formula	symmetry	method	result
O4ScV	C2/m, #12	r²SCAN	energy of formation -3.05 eV per atom
GdISi	P-3m1, #164	r2SCAN+rVV10	colour CIELAB (L*) 64; colour CIELAB (a*) 4; colour CIELAB (b*) 8; colour CIELAB (C*) 9
Hf2Pd9Bi	P4/mmm	r²SCAN	electrons per atom (filled shells, Hf 5d) 2.7; band centre from the Fermi level (filled shells, Hf 5d) -3.64 eV; electrons per atom (filled shells, Pd 4d) 9.3; band centre from the Fermi level (filled shells, Pd 4d) -3.42 eV; electrons per atom (filled shells, Bi 6s) 1.7; band centre from the Fermi level (filled shells, Bi 6s) -11.53 eV
MnCoB2	Pmc21	r²SCAN	electrons per atom (filled shells, Mn 3d) 5.8; band centre from the Fermi level (filled shells, Mn 3d) -2.84 eV; electrons per atom (filled shells, Co 3d) 7.8; band centre from the Fermi level (filled shells, Co 3d) -2.35 eV; electrons per atom (filled shells, B 2p) 2.7; band centre from the Fermi level (filled shells, B 2p) -5.53 eV